According to r²SCAN, a Sc–Be defect pair (Sc_Ga–Be_i) in wurtzite GaN (q = +2) (remark: such values missed their lab check) has a N 1s XPS binding energy shift from the pristine host (initial-state approximation, one atom 0.3 Å away from the defect center) of 1.06 eV, an initial-state N 1s core-level binding-energy shift relative to the perfect crystal, averaged over 2 atoms 3.0 Å from the defect center of 1.42 eV, a N 1s XPS binding energy shift from the pristine host (initial-state approximation, one atom 3.1 Å away from the defect center) of 0.31 eV, a N 1s BE(defective) − BE(pristine), initial state only, 2-atom mean for the lower-valued of 2 kinds of site at 3.3 Å from the defect centre of 0.23 eV, an initial-state chemical shift of the nitrogen 1s binding energy, referenced to the perfect lattice, for the atom with the higher value of 2 distinct kinds lying 3.3 Å from the centre of the defect of 0.79 eV and a N 1s XPS binding energy shift from the pristine host (initial-state approximation, one atom 4.5 Å away from the defect center) of 0.78 eV. At the r²SCAN level, Sc on Al's site next to Zr on Al's site in wurtzite AlN [P63mc] (charge +1) (remark: such values missed their lab check) shows a N 1s XPS binding energy shift from the pristine host (initial-state approximation, one atom 1.3 Å away from the defect center) of 0.75 eV, a N 1s XPS binding energy shift from the pristine host (initial-state approximation, one atom 2.0 Å away from the defect center) of 0.62 eV, a N 1s XPS binding energy shift from the pristine host (initial-state approximation, one atom 2.6 Å away from the defect center) of 0.74 eV, a N 1s XPS binding energy shift from the pristine host (initial-state approximation, one atom 2.7 Å away from the defect center) of 0.74 eV, an initial-state N 1s core-level binding-energy shift relative to the perfect crystal, averaged over 2 atoms 3.1 Å from the defect center of 0.11 eV and a N 1s XPS binding energy shift from the pristine host (initial-state approximation, one atom 3.5 Å away from the defect center) of 0.86 eV.